tetragonal (P42/nmc) HfO2 with Al on 6.25% of the cation sites, compensating vacancies on 1.56% of the O sites and uncompensated vacancies on 1.56% of the O sites (stress-free, one quasi-random Hf30Al2O62 cell) was studied in r²SCAN+rVV10 (remark: not checked against measurements; the tetragonal cell is distorted, and is tetragonal only on average; the cell is held, and may deform if free), where its mean high-frequency relative permittivity equals 4.79.

Within RPBE//rev-vdW-DF2, H2 adsorbed on Mo(110) precovered with 7.1 F per nm² (1.12 nm² cell) (remark: the same calculation in rev-vdW-DF2 missed its lab check on clean surfaces; the layer rearranges into a higher form than its reference, and a lower one may exist) is found to have a ΔE_ads (negative for stable adsorption) of 0.15 eV.

A C atom (bonded to 3 H and Si; one of 3 alike) of intact adsorbed SiHMe3 on bare amorphous InGaZnO4 (coverage 0.86 per nm²) was studied in r²SCAN+rVV10 (remark: one small patch, and a learned potential made the glass; at best metastable, as a reacted form is lower), where its C–H bond length equals 1.09 Å, its C–Si bond length equals 1.86 Å and its z − z(top heavy atom of the adsorbate-free surface) equals 1.8 Å.

Within PBE0-D3(BJ)/SMD//B3LYP-D4, NH3-assisted hydrolysis of the Si–F bond in Si(OSiH3)3–F (a cluster model of fluorinated SiO2) in aqueous solution (3 further explicit waters, etchant at 1 mol/L, associative path) (remark: this method missed its lab check; in ωB97M-V/SMD it lies below a neighboring minimum, so is no barrier from that side) is found to have a ΔG(separated reactants → TS2) at 25 °C (H transfer) of 27.3 kJ/mol.

Within RPBE, a C dangling bond (backed by three Si, a C adatom on the hollow site) near the interface of SiO2 on the polar faces of 4H-SiC (model 4) (0.5 Å into the amorphous SiO2 from interface 1, the Si face, (0001), of 4H-SiC against SiO2, total charge 0, reaction: C• + H2 → C-H + H) (remark: one path at one site in one model; the released atom ends up bonded, not free; the same calculation in HSE06 missed its lab check) is found to have a ΔE‡ (forward) of 0.39 eV, an activation energy for the reverse reaction, Ea,r of 2.39 eV and an energy of the final state relative to the initial state of -2.00 eV.

Within detailed balance with unit sticking on optB88-vdW//rev-vdW-DF2, AlH2(acac)/Ru(0001) (acac: acetylacetonate) (remark: the same calculation in rev-vdW-DF2 missed its lab check on binding energies) is found to have a log10 k_des(200 °C) in s⁻¹ of -16.7, a log10 k_des(300 °C) in s⁻¹ of -10.7 and a log10 k_des(400 °C) in s⁻¹ of -6.4.

Within LAK on r²SCAN geometries, an O atom (bonded to 2 In and 1 Zn; to 2 In and 2 Zn without the defect; 2.22 Å from the defect) at an O vacancy (charge +2; the missing O was bonded to 4 In; nearest metals In at 1.8 Å, In at 2.2 Å, In at 2.2 Å, In at 2.8 Å and In at 3.6 Å) in amorphous In-Ga-Zn-O (In:Ga:Zn = 5:1:6) (remark: such values missed their lab check; a learned potential made the glass; includes a lasting rearrangement of the glass) is found to have a ¹⁷O QCC (C_Q) of 4.47 MHz.

Within LDA + Landauer transport, the Σ19 (116)[1-10] symmetric tilt grain boundary in CsCl-type RuAl (remark: the same calculation in r2SCAN missed its lab check on pure metals' clean boundaries; its magnetic state is unsure) is found to have a spin-up RA product of 1.16 fΩ m² and a RA of the spin-down channel alone of 1.16 fΩ m².

Within BEEF-vdW on rescaled rev-vdW-DF2 geometries, the Si-terminated CoSi2(111) slab with Mo substituted at one Si site 1.5 Å below the surface (remark: the same calculation in rev-vdW-DF2 missed its lab check on pure metals; the thin clean slab is slightly more stable with its upper planes slid) is found to have a substitutional energy of Mo at the Si site (μ_Mo and μ_Si from the pure solids) of 0.82 eV and a seg. energy (ref. like site at depth 6.1 Å, negative favors this site) of 0.26 eV.

Within ωB97M-V//ωB97X-D3(BJ), the gas-phase dissociative ionization e⁻ + HNSi → SiN⁺ + H + 2 e⁻ (parent molecule: iminosilylene) (remark: not checked against measurements) is found to have a thermodynamic energy threshold E_thr at 0 K of 15.22 eV.

Within HSE06 hybrid DFT, Ir on Ga's site in zinc-blende GaAs in F-43m (remark: spin-orbit coupling matters here, and is left out; less sure for a partly filled d or f shell) is found to have a trap level Et − Ev (+1/0) of 0.48 eV, a trap depth Ec − Et (+1/0) of 0.88 eV, a trap level Et − Ev (0/-1) of 0.99 eV and a trap depth Ec − Et (0/-1) of 0.36 eV.

Within r2SCAN meta-GGA, an extra In atom in organosilicate glass (SiCOH) with one methyl group to each Si (charge 0, mean over cells' lowest sites) (remark: this method missed its lab check; the glass is a bond-switching model) is found to have a separation of the indium atom from its closest neighbor of 2.79 Å.

Within RPBE-D3//r²SCAN+rVV10, HNMe2 adsorbed on bare In0.5Ga0.5As(110) (coverage 0.69 per nm², intact) (remark: the same calculation in r2SCAN+rVV10 missed its lab check; the alloy is an ordered stand-in) is found to have a binding energy to the surface (negative if bound) of -1.20 eV.

Within CCSD(T)//ωB97X-D3(BJ), GeH2(CO) → GeH(CO) + H (gas phase) (remark: not checked against measurements) is found to have an energy required to break the bond at T = 0 K of 2.79 eV.

The reaction O-H* + SiMe2(NMe2)2 → O-SiMe2(NMe2)* + HNMe2 (SiMe2(NMe2)2 = bis(dimethylamino)dimethylsilane) on amorphous HfO2 film surface with an areal OH density of 6.7/nm² (1.19 nm² cell, gas at 10 Pa) was studied in transition-state theory on r²SCAN+rVV10 (remark: this method missed its lab check on sticking probabilities; one patch of a glass that a learned potential made; other bonds change too), where its log10(r_net / s⁻¹) per site at 150 °C, competing reactions neglected equals 0.9, its log10(r_net / s⁻¹) per site at 250 °C, competing reactions neglected equals -0.2, its log10(r_net / s⁻¹) per site at 350 °C, competing reactions neglected equals -0.9 and its log10(r_net / s⁻¹) per site at 450 °C, competing reactions neglected equals -1.4.

a (111) superlattice of perovskite SrTiO3 and CaZrO3 (2 and 2 cation planes in turn, stress-free, space group R3, pseudocubic axes a ≤ b ≤ c) was studied in r²SCAN+rVV10 (remark: not checked against measurements), where its unit cell parameter a equals 3.976 Å, its lattice parameter b equals 3.976 Å, its c-axis lattice constant equals 3.976 Å, its volume per formula unit equals 62.82 Å³, its ⟨B–X–B⟩ angle (B = octahedral cation, X = bridging anion) equals 156.5 deg and its greatest deviation of any interaxial angle from 90° equals 0.7 deg.

Within RPBE-D3//r²SCAN+rVV10, GaMe3 adsorbed on chlorinated rutile TiO2(110), with 2.6 terminal Cl and 2.6 bridging Cl per nm² (coverage 0.87 per nm², reacted: split into GaCH3 (on Cl and O) and C2H6 (unbound), 2 Ga-C bonds opened and 1 C-C bond formed) (remark: not checked against measurements; electrons probably enter the slab's conduction band, so it's sensitive to the cell and method; depends on the slab's thickness; other products may be lower) is found to have an energy of reactive adsorption from the gas phase, negative for exothermic adsorption of -2.49 eV.

The O atom (of those within 4 Å) whose 1s level changes most at an O vacancy holding one H (charge -1; with two electrons trapped on metals) in amorphous In-Ga-Zn-O (In:Ga:Zn = 2:1:2) was studied in r2SCAN meta-GGA (remark: such values missed their lab check; a learned potential made the glass; most sites may ionize in a larger cell; some sites aren't minima in HSE06; some sites include a lasting rearrangement of the glass; most sites are probably less stable than at charge +1), where its average magnitude of C_Q = e²qQ/h for ¹⁷O across 10 sites equals 3.94 MHz, its smallest magnitude of C_Q = e²qQ/h for ¹⁷O among 10 sites equals 1.84 MHz, its 10-site maximum of the magnitude of C_Q = eQV_zz/h for O-17 equals 6.30 MHz and its ¹⁷O NQCC (C_Q) magnitude scatter (1σ, N = 10 sites) equals 1.28 MHz.

The reaction Hf(NMe2)4 → C8H23HfN4* + H* (by C-H scission; Hf(NMe2)4 = tetrakis(dimethylamido)hafnium) at a full inhibitor layer of butyl(dimethylamino)dimethylsilane (bound by SiMe2(nBu)(NMe2) → SiC8H20N* + ½ H2; 2.0 per nm²) on bare W(110) (1.48 nm² cell) was studied in r²SCAN+rVV10 (remark: not checked against measurements; an unconfirmed saddle; the inhibitors move aside, over an unknown barrier), where its transition-state level, with the zero of energy at the separated reactants equals 0.58 eV, its ΔE‡ (from the adsorbed state) equals 1.50 eV and its shift of the transition-state energy by the inhibitor, inhibited less uninhibited surface, each at its best site equals 4.20 eV.

Ir replacing In in zinc-blende indium monophosphide (net spin 1 μB at charge +1 and 2 μB at charge 0) was studied in HSE06 + one-dimensional multiphonon theory (remark: the spin is unsure; from an extrapolated curve; other routes probably dominate; such values missed their lab check badly, and real capture can be far faster), where its direct NMP electron capture cross section, 300 K, charge state +1 equals 2.5e-24 cm², its direct NMP electron capture cross section, 450 K, charge state +1 equals 2.2e-23 cm², its direct multiphonon rate coefficient for electron capture at T = 300 K into the defect with initial charge q = +1 equals 1e-16 cm³/s, its apparent activation energy for thermally activated electron capture, from σn(T) near 300 K, capture at charge +1 equals 0.15 eV, its direct nonradiative multiphonon hole capture cross section at T = 300 K, initial charge state 0 equals 3.4e-19 cm² and its direct nonradiative multiphonon hole capture cross section at T = 150 K, initial charge state 0 equals 3.6e-21 cm².

A Zn atom (bonded to 5 O; 3.15 Å from the defect) at an O vacancy (charge 0; the missing O was bonded to 2 In and 2 Zn; nearest metals In at 1.8 Å, Zn at 2.0 Å, Zn at 2.1 Å, In at 2.4 Å and Zn at 3.2 Å) in amorphous In-Ga-Zn-O (In:Ga:Zn = 3:1:1) was studied in HSE06 on r²SCAN geometries (remark: such values missed their lab check; a learned potential made the glass), where its QCC C_Q for Zn-67 equals -26.0 MHz.

Within HSE06-D3//r²SCAN+rVV10, adsorbed Ni(PF3)4 on hydroxylated alpha-Al2O3(0001), 15.3 bridging OH/nm² (coverage 0.73 per nm², intact) (remark: not checked against measurements) is found to have a binding energy to the surface (negative if bound) of -0.84 eV.

Within transition-state theory on HSE06-D3(BJ)//r²SCAN+rVV10, the reaction O-H* + MoCl5 → O-MoCl4* + HCl on OH/4H-SiC(0001) (one OH on every first-layer Si) (0.98 nm² cell, gas at 10 Pa) (remark: r2SCAN+rVV10 missed its lab check on sticking probabilities; a higher saddle may lie on the way; on the hexagonally stacked one of this polytype's two terraces) is found to have an Arrhenius activation energy at 250 °C, relative to the adsorbed state of 0.56 eV, a base-10 logarithm of the unimolecular rate constant from the adsorbed state in s⁻¹ at 250 °C of 5.1, a log10 kr (reverse reaction, kr in s⁻¹) at 250 °C of 2.9 and a lg of the reactive collision probability at the surface at 250 °C of -7.0.

Within r2SCAN meta-GGA, mode I cleavage on (0001) in hexagonal Be (beryllium) in P6_3/mmc, No. 194 (cut between atomic planes 1.78 Å apart) is found to have a broken-bond density of 67.6 per nm² and a longitudinal modulus along the plane normal of 400 GPa.

the gas-phase dissociative ionization e⁻ + AlHMe2 → AlMe2⁺ + H + 2 e⁻ was studied in r²SCAN-D4//ωB97X-D3(BJ) (remark: not checked against measurements), where its thermodynamic energy threshold E_thr at 0 K equals 9.71 eV.

The reaction OH* + aniline → NHPh* + H2O on amorphous Si2N2O with 1.7 NH2, 3.4 OH and 3.4 NH per nm² (1.18 nm² cell, gas at 10 Pa) was studied in transition-state theory on optB88-vdW//r²SCAN+rVV10 (remark: r2SCAN+rVV10 missed its lab check on sticking probabilities; its edge-sharing tetrahedra may be unusually reactive; one patch of a glass that a learned potential made; the slab has a lower form; with estimated vibrations), where its base-10 logarithm of the unimolecular rate constant from the adsorbed state in s⁻¹ at 250 °C equals -3.5.

A Zn atom (bonded to 5 O at 1.94 to 2.29 Å) in amorphous In-Ga-Zn oxide (In:Ga:Zn = 3:1:2) (defect-free, quenched sample 2) was studied in r2SCAN meta-GGA (remark: such values missed their lab check; a learned potential made the glass), where its QCC C_Q for Zn-67 equals 25.9 MHz and its EFG asymmetry parameter η equals 0.69.

Al(C2H5)3F* → Al(C2H5)2F* + C2H5* on Al-terminated γ-TiAl(110) was studied in optB88-vdW//rev-vdW-DF2 (remark: the same calculation in rev-vdW-DF2 missed its lab check), where its activation energy (Ea) relative to the adsorbed reactant state equals 0.69 eV.

Within DFT-LDA, Ruddlesden-Popper Sr3Ti2O7 with 1 K for Sr and 1 Ta for Ti in 2 formula units (lowest arrangement found, stress-free, space group C2, the ideal Ruddlesden-Popper cell's axes a ≤ b, single domain at 0 K and fixed strain) (remark: the same calculation in r2SCAN+rVV10 missed its lab check; the cell is polar, so this may be a frozen ferroelectric's response; its symmetry isn't settled) is found to have a minimum eigenvalue of the total (electronic + ionic) dielectric tensor of 20.8, a middle eigenvalue of the static dielectric tensor of 114 and a highest principal value of the static permittivity tensor of 128.

Within B2GP-PLYP-D3(BJ)//ωB97X-D3(BJ), the gas-phase dissociative ionization e⁻ + Ti(OiPr)4 → Ti(OiPr)3⁺ + OiPr + 2 e⁻ (remark: not checked against measurements) is found to have a thermodynamic energy threshold E_thr at 0 K of 10.44 eV.

Within r2SCAN meta-GGA, F replacing N in cubic BN (boron nitride) in F-43m, No. 216 (neutral) is found to have a distance between F and its nearest B neighbour of 1.54 Å and a d(F–B) for the 2nd–4th nearest B atoms of 1.94 Å.

Ti-alloyed polar Pca2₁ ZrO2 with Ti on 6.25% of cation sites ((111) film at +2% biaxial strain, one quasi-random Zr30Ti2O64 cell, lowest unconstrained path found for polarization reversal in 32 formula units) was studied in HSE06 on r²SCAN+rVV10 geometries, where its calculated band gap Eg (at the transition state) equals 4.94 eV.